First-principles data

Calculations on La2CoNiSi4 (space group Amm2) with r²SCAN yield an electric field gradient V$_{zz}$ at Co of 0.95 ×10²¹ V/m², a Co-site field-gradient asymmetry parameter of 0.00, a magnitude of C$_{Q}$(Co) of 9.61 MHz, a highest nuclear quadrupole resonance frequency of cobalt of 2.06 MHz, an electric field gradient V$_{zz}$ at Ni of 1.59 ×10²¹ V/m² and a Ni-site field-gradient asymmetry parameter of 0.76.
With r²SCAN, we obtain for Sc$_{3}$CoIn$_{2}$ (space group P4/mmm, No. 123) a net magnetization of 0.045 T and a spin polarisation at the Fermi level of 18 %.
Calculations on AlVO$_{4}$ (space group C2/m, No. 12) with r²SCAN shifted to the HSE06 gap yield a principal index of refraction at λ = 589 nm with vibration direction 32° from c of 2.19, a b-axis refractive index at 589 nm of 2.25 and a refractive index at 589 nm in a direction 49° from the a axis of 2.36.
Calculations on C$_{8}$H$_{8}$ClN$_{3}$S (space group P-1, No. 2) with r²SCAN+rVV10 yield a sulfur 3p occupation number per atom of 4.5, a centroid of the occupied S 3p PDOS (E$_{VBM}$ = 0) of -1.38 eV, a chlorine 3p occupation number per atom of 5.1 and a centroid of the occupied Cl 3p PDOS (E$_{VBM}$ = 0) of -3.59 eV.
With r²SCAN, we obtain for Pd$_{3}$Pt$_{3}$In$_{2}$ (space group Pmmm, No. 47) a volume-normalised absorption cross-section of a small spherical particle in water over 400–700 nm of 14 μm²/μm³ and a volume-normalised absorption cross-section of a small spherical particle in water over 700–1350 nm of 4.2 μm²/μm³.
With r²SCAN+rVV10, we obtain for NpSnCl$_{6}$ (space group R-3, No. 148) a magnetization M of 0.4 μB per atom.
Measurements on CoPdO2 (R-3m) find a Debye temperature of 310 K (along c, from out-of-plane resistivity). With r²SCAN+U, we obtain for delafossite CoPdO$_{2}$ (remark: metallic, and in good metals electrons carry most of the heat) a charge-carrier thermal conductivity LσT at 300 K calculated with r²SCAN of 140 W/(m K), a B/G of 2.33, a longitudinal wave speed c$_{L}$ of 6.69 km/s, a shear-wave speed c$_{s}$ of 3.50 km/s, an average acoustic velocity of 3.91 km/s, a Debye temp. of 536 K and a minimum lattice thermal conductivity of 1.6 W/(m K).
Calculations on Mg$_{5}$Pt$_{4}$Sn (space group P4/mmm, No. 123) with r²SCAN yield a plasma frequency of 6.32 eV, a root-mean-square Fermi velocity of 10.9 ×10⁵ m/s, a resistivity–mean free path product (ρλ) of 14.2 ×10⁻¹⁶ Ω m², an ω$_{p}$,min of 5.72 eV, a maximum Drude plasma frequency of 6.60 eV and an electrical resistivity times electron mean free path (ρ·λ) for transport along the best axis of 13.5 ×10⁻¹⁶ Ω m².